Simulation summary

[optB88-vdW//rev-vdW-DF2] loss of one I atom from adsorbed MoI₂ to the Mo(110) surface, leaving MoI* and I*, at a nitrogen precoverage of 10.7 atoms per nm², cell cross-section 1.12 nm^2 (remark: the same calculation in rev-vdW-DF2 missed its lab check on clean surfaces' barriers; the layer has a lower arrangement that the search missed; the barrier may be too high, as the path starts above the reactants' lowest state; the layer rearranges into a higher form than its reference, and a lower one may exist): TS energy shift, covered minus clean surface, gas-referenced = 1.68 eV
[rev-vdW-DF2] the reaction Ru(Me-amd)2(CO)2* → Ru(CH3NC(CH3)NCH2)(Me-amd)(CO)2* + H* on Ru(0001) precovered with 10.1 H per nm², 1.59 nm² cell, Me-amd: N,N'-dimethylacetamidinate (remark: this method missed its lab check on clean surfaces' barriers; the search may have missed a lower arrangement of the layer; it binds differently on the clean surface): TS energy shift, covered minus clean surface, gas-referenced = 0.84 eV